Calculated properties

Calculations on the reaction Hf(OH)* + 3 F* → Hf vacancy + HfF3(OH)(g) at a top Hf atom (originally bonded to 6 F; already out on the surface, 6.3 Å from its lattice site) on fluorine-terminated m-HfO₂(1̄11) with a F surface density of 18.3 nm⁻² (restructured surface, 1.31 nm² supercell) with HSE06-D3(BJ)//r2SCAN+rVV10 (remark: not checked against measurements; the surface has many rebuilt forms, and lower ones may exist; the surface is metastable, as it has a lower form) yield an E_des of the etch product of 2.57 eV.

Calculations on a ZrSSe/GaSe van der Waals bilayer in AbbA CaB stacking, upper ZrSSe layer with Se facing GaSe, S facing vacuum and Zr in between (sites labeled bottom to top, uppercase for anions and lowercase for cations, strained to the same lattice parameter) with HSE06-D3(BJ) on r2SCAN+rVV10 geometries (remark: not checked against measurements) yield a Δφ (electrostatic potential in vacuum, above minus below) of 86.3 mV.

With r2SCAN+rVV10, we obtain for polar o-Hf₀.₅Zr₀.₅O₂ co-doped on the cation sublattice with Ba (6.25%) and Nb (12.5%) (σ = 0, one Hf₁₃Zr₁₃Nb₄Ba₂O₆₄ SQS supercell, coherent polarization reversal with polar/spacer layer exchange) a mean anion displacement relative to the cations of 0.545 angstrom and an effective charge of an anion over its travel of -1.94 e.

With LC-ωPBE-D3(BJ)/SMD//B3LYP-D4, we obtain for cleavage of the Ge-Ge linkage in Ge(OGeH₃)₃-GeH₃, a cluster model of Ge beneath its native oxide, by aqueous HF₂⁻ (microsolvated by 3 extra waters, 1 mol/L etchant, associative route) (remark: this method missed its lab check; no saddle was found, so a constrained structure stands in for it) a ΔG(TS2, Ge–Ge cleavage) vs. separated reactants at 25 °C of 160.5 kJ mol⁻¹.

With DFT (PBEsol), we obtain for one adsorbed Ta atom on a (0001)-oriented Ti substrate compressed by 1.5% along both in-plane directions (remark: the program warned about an electronic state; functionals disagree on its spin) an adatom–Ti bond length (shortest) at the most stable site of 2.37 angstrom, a height above the topmost atom of the clean surface at the most stable adsorption site of 1.74 angstrom and a magnitude of the adatom's Hirshfeld magnetic moment (spin only) at the lowest-energy site of 0.38 Bohr magnetons.

With RPBE//rev-vdW-DF2, we obtain for iPr-dad adsorbed on Al-terminated NiAl(100) (iPr-dad: 1,4-diisopropyl-1,4-diazabutadiene) (remark: the same calculation in rev-vdW-DF2 missed its lab check on binding energies) a ΔG of adsorption at 200 °C and a pressure of 10 Pa, harmonic adsorbate model of -0.55 eV, a ΔG of adsorption at 300 °C and a pressure of 10 Pa, harmonic adsorbate model of -0.23 eV and a ΔG of adsorption at 400 °C and a pressure of 10 Pa, harmonic adsorbate model of 0.09 eV.

With r2SCAN+rVV10, we obtain for the reaction In* + 3 F* + 2 iPrOH(g) → In vacancy + InF(OiPr)2(g) + 2 HF(g) at a top In atom (originally bonded to 6 F) on InF₃(011̄2) facet (surface area of 1.17 nm² per cell) (remark: this method missed its lab check on which materials etch) an overall reaction energy per atom removed of 5.49 eV.

With HSE06 (relaxed in HSE06), we obtain for an O vacancy holding one H in amorphous In-Sn oxide (In:Sn = 1:1) (mean over sites) (remark: a learned potential made the glass; not checked against measurements) an energy change per H on filling the vacancy from H₂ gas (negative if energy is released), charge state 0 when empty and +1 when filled, EF = EC of -0.29 eV and an energy change per H on filling the vacancy from H₂ gas (negative if energy is released), charge state +2 when empty and +1 when filled, EF = EC of -0.26 eV.

Calculations on Au impurity in ditantalum carbide (Ta₂C) in P3̄m1 (element-rich limits at μi = μi(pure element) or where a vacancy formation energy reaches zero, other compounds neglected) with RPBE on r2SCAN geometries (remark: the same calculation in r2SCAN missed its lab check) yield an equilibrium Ea for Ta-vacancy-assisted diffusion from the ground-state site, Ta-rich of 7.24 eV and a Q (V_Ta mechanism, equilibrium, C-rich, from the most stable site) of 6.24 eV.

With PBEsol on HSE06 geometries, we obtain for a pair made of gallium-site iron and the nitrogen self-interstitial (Fe_Ga–Nᵢ) in wurtzite gallium mononitride (charge +1, spin 5/2, about C1 symmetry, nucleus: Ga with 4 N at 1.90 to 2.01 Å, 3.47 Å from the atom with the most spin) (remark: a state with opposed spins is lower; not HSE06's ground state; the isotropic part lacks core polarization) a ⁶⁹Ga isotropic hyperfine coupling of 30.2 MHz and an axial hyperfine coupling constant b of ⁶⁹Ga (with A∥ = a + 2b) of 4.98 MHz.

With a mean-field microkinetic model on rev-vdW-DF2 (worse than guessing on published processes), we obtain for the Mo₅Si₃ film grown by thermal ALD from successive MoBr₄, SiCl₄ and H₂ exposures, in that order, on Si-terminated Mo₅Si₃(110) (doses: 10 Pa for 2 s then 100 Pa for 10 s then 100 Pa for 10 s, with 5 s purges) (remark: this model missed its lab check; growth from the precursor alone may be false; some by-products' volatility is assumed; no growth of Mo5Si3, with solid MoBr2 favoured; that may be false, as this functional puts deposition too far uphill) a net Mo deposition per ALD cycle at 100 °C of 0.00 atoms/nm² and a net Si deposition per ALD cycle at 100 °C of 0.00 atoms/nm².

Calculations on InGaZnO4 (R3m) with Lu on 11.1% of the Ga sites (1.4×10²¹ cm⁻³) (crystal with Ga and Zn in separate layers, periodic array of neutral dopants, at the undoped r2SCAN lattice, no spin-orbit coupling) with HSE06 on r2SCAN geometries (remark: not checked against measurements) yield a relative conduction band velocity at EF assuming one electron per dopant (doped over undoped, with the dopant-array band-folding correction) of 1, an unfolded CB spectral weight at EF assuming 1 e⁻ per dopant of 97 %, a Lu-projected weight of the conduction band at the EF expected for one electron per dopant of 1.1 % and a contribution of the replaced host atom to the conduction band before doping, at the Fermi level for one electron per dopant of 1.8 %.

With r2SCAN with semicore states, we obtain for an O atom (bonded to 3 In and 1 Ga at 2.10 to 2.29 Å) in amorphous InGaO_x (In/Ga = 2/1) (quenched structure 5, no defects) (remark: such values missed their lab check; a learned potential made the glass; the sign means little, as η is near 1) a ¹⁷O C_Q of -1.92 MHz.

With HSE06 hybrid DFT, we obtain for an O vacancy holding one H in amorphous In-Hf oxide (In:Hf = 5:1) (mean over sites, Fermi level at the conduction band minimum, against ½O2 and ½H2) (remark: a learned potential made the glass; not checked against measurements; some of its traps are shallow in r2SCAN, and may ionise in a larger cell) a ΔEf (charge -1) of 4.41 eV.

With DD-PBE0 on HSE06 geometries, we obtain for an oxygen divacancy (V_O–V_O) in beta-gallia (charge +1, spin 1/2, on the O site with 3 Ga at a mean 1.91 Å and the O site with 3 Ga at a mean 1.87 Å, about C1 symmetry, nucleus: O with 4 Ga at 1.91 to 2.08 Å, 4.23 Å from the atom with the most spin) (remark: this charge is never the stable one) an isotropic hyperfine parameter a for ¹⁷O of -37.3 MHz, an A_dip(¹⁷O) (A∥ = A_iso + 2A_dip) of -3.71 MHz, a quadrupolar coupling constant χ of oxygen-17 of -2.64 MHz and a ∫(ρ↑ − ρ↓) dV over the atom's Voronoi cell of 0.028 electrons.

Calculations on the reaction AlCl* → Al* + Cl* on Rh(100) with rev-vdW-DF2 (remark: this method puts whole depositions too far uphill) yield an energy change of the surface reaction, each species adsorbed on its own of 0.07 eV.

Calculations on the reaction SiN(CH3)2* → N(CH3)2* + Si* on Ru/Si-terminated CsCl-type RuSi(110) precovered with 6.2 C per nm² (in-plane cell area 0.97 nm²) with RPBE//rev-vdW-DF2 (remark: not checked against measurements; the surface itself rearranges; the layer rearranges into a higher form than its reference, and a lower one may exist; an adsorbed state may be short-lived; may include a further rebuilding of the surface) yield an energy change of the surface reaction, each species adsorbed on its own of -0.45 eV.

Calculations on adsorbed Mg cluster of size n = 6 on Ir(111) (lowest-energy 2D structure, lying flat) with r2SCAN+rVV10 yield a min. d(Mg–Mg), intracluster of 3.00 angstrom, a shortest adsorbate–Ir(surface) distance of 2.53 angstrom, a Bader charge transfer from the cluster to the support (positive when the cluster loses electrons) of 7.09 e, a Hirshfeld-partitioned net spin moment on the supported cluster of 0.0 Bohr magnetons and a cluster–substrate binding energy excluding the relaxation of the detached cluster (positive = bound) of 15.05 eV.

With HSE06 (relaxed in HSE06), we obtain for substitutional Cl on the O site in amorphous In-Zn-O (In:Zn = 2:1) (on an O site originally bonded to Zn (1.87 Å), In (2.04 Å), Zn (2.05 Å)) (remark: a learned potential made the glass; not checked against measurements; one site in one model; one of its charges may have a lower form; includes a lasting rearrangement of the glass) a transition level ε(-/+) measured down from the CBM of -0.94 eV.

Calculations on the ligand transfer F* + SiHCl(CH3)2 → H* + SiFCl(CH3)2, which hands H to a top La atom (originally bonded to 9 F) on LaF₃(0001) facet (surface area of 1.33 nm² per cell) with r2SCAN+rVV10 (remark: not checked against measurements) yield an adsorption energy before reaction (negative if bound) of -0.62 eV, a net reaction energy including product desorption, relative to the separated reactants of 1.00 eV, a reaction energy from the separated reactants to the adsorbed products, before desorption of 0.34 eV and a desorption energy (E_des) of the gas-phase product of 0.65 eV.

With ωB97M-V/SMD//B3LYP-D4, we obtain for the conversion of HF + SiF₃(Ge(GeH₃)₃) to SiF₄ + GeH(GeH₃)₃ in water (pure water as a continuum only, non-dissociated solutes at 1 mol/L) (remark: checked against only a few measurements; the continuum hydrates HF too weakly) a ΔG of reaction (25 °C) of -99.6 kJ mol⁻¹ and a ΔE_elec of reaction of -86.1 kJ mol⁻¹.

Calculations on an O atom (in OH; bonded to H, and to Ti of the surface) of the adsorbed product of the step H2O → OH* + H* (H2O dissociates at a bond to H) on bare TiN(100) (coverage 0.86 per nm²) with r2SCAN+rVV10 (remark: the product may have lower forms) yield an oxygen–hydrogen bond length of 0.97 angstrom, an O–Ti(surf) bond length of 1.83 angstrom and a height relative to the topmost heavy atom of the surface before adsorption of 2.0 angstrom.

Calculations on the reaction Cl* + H* → HCl(g) (recombinative desorption) at the two atoms of the upper terrace's last dimer (Ge-Cl and Ge-H) on otherwise clean silicon (001) surface with (2×1) terraces separated by rebonded SB steps (A = 4.73 nm² per surface cell) with transition-state theory on r2SCAN+rVV10 (remark: this method missed its lab check on barriers; a structure isn't fully relaxed; the products lie above the transition state; the saddle may be that of another motion; the steps were kept buckled, though a level form with spins is lower in some methods) yield a log10 k (k in s⁻¹) at 400 °C of 0.8, a log10 k (k in s⁻¹) at 600 °C of 4.0, a log10 k (k in s⁻¹) at 800 °C of 6.0 and a log10 k (k in s⁻¹) at 1000 °C of 7.3.

Calculations on 2H-WSe₂ (space group P63/mmc) with V replacing 4.17% of the W atoms (6.7×10²⁰ cm⁻³) (bulk layered structure, periodically repeated neutral impurities, r2SCAN+rVV10 lattice of the pure host, spin-orbit coupling not included) with LAK on r2SCAN+rVV10 geometries (remark: not checked against measurements) yield a band velocity at the Fermi surface normalized to the undoped band's (corrected for the dopant array's band folding) of 0.93, an unfolded spectral weight at the Fermi level of 81 %, a relative V weight in the band's Fermi-surface states of 14 % and a contribution of the replaced host atom to the band at the Fermi surface before doping of 3.1 %.